| compound | space group | system | functional | cell volume per atom [Å^3/atom] |
|---|---|---|---|---|
| Br2 Cl2 Ge1 Na2 | Cmmm | uniaxial strain ε = +3% along [010] | AM05 | 28.2 |